DFT results

Ba1 In2 O4 [I4<sub>1</sub>/amd, No. 141], phosphorus at the oxygen position, 1-in-16 replacement by r²SCAN (remark: doubtful) -> substitution energy 4.83 eV
Al1 Ga1 In2 P3 Sb1 [Pm, No. 6] by HSE -> calculated band gap 1.11 eV
Cr2 S4 Zr1, (001)-oriented slab, about 11 Å thick, orientation given in the ordered crystal's axes, with tellurium in place of the outermost sulfur by PBEsol+DMFT -> largest lasting moment of a d shell in the paramagnet 2.608 μB, largest instantaneous moment of a d shell 3.054 μB
AlNb2W5 [Pm] by HSE -> calculated band gap 0.00 eV
Al2 La1 Pt3(110) surface [Cmcm, No. 63], slab thickness = 12.7 Å by HSE -> work function 3.65 eV
P4 V1(001) surface [C2/m, No. 12], slab thickness = 14.6 Å by PBEsol+DMFT -> largest lasting moment of a d shell in the paramagnet 0.521 μB, largest instantaneous moment of a d shell 1.904 μB, mass enhancement of the quasiparticles 1.307
Se8 Ta1 Zr3 [C2/m, No. 12], 2D slab, 1-layer slab by HSE06+D3(BJ) -> density of states within about 0.2 eV of the Fermi level 0.251 states/eV per atom
Ni2B [Pnma], neutral Ni vacancy (15-fold site), 24-atom cell by GGA-PBEsol -> density of states within about 0.4 eV of the Fermi level 0.556 states/eV per atom